Computed values

crystal & symmetry & system & method & result \\
\hline
Mn2O6Pd & P-31m & - & r2SCAN+U+rVV10 & mean Bader charge (Mn) 1.98 e; mean Bader charge (Pd) 1.49 e; mean Bader charge (O) -0.91 e \\
Na2O4SnZn & P2/m & recoil-free γ-ray resonance absorption by tin-119 & r2SCAN & isomer shift against CaSnO3 or SnO2 (Sn) 0.31 mm/s; quadrupole splitting (Sn) 0.93 mm/s; field gradient Vzz (Sn) -10.6 ×10²¹ V/m²; field gradient's asymmetry (Sn) 0.61 \\